thermal ALD of TiN on N/Ti-terminated TiN(100) from Ti(CH3)Cl3, then (CH3)3CNH2, doses: 10 Pa for 2 s then 100 Pa for 10 s, with 5 s purges; a mean-field microkinetic model on optB88-vdW//rev-vdW-DF2 (worse than guessing on published processes) (remark: this model missed its lab check; the model lacks some of a nitride's states, so a lack of growth may be false; growth from the precursor alone may be false; the model has no sink for the precursor's carbon, so any that stays limits growth; self-limited growth, with solid C favoured); net number of N atoms deposited per unit area per cycle at 400 °C 0.41 atoms/nm²; net number of Ti atoms deposited per unit area per cycle at 400 °C 0.45 atoms/nm²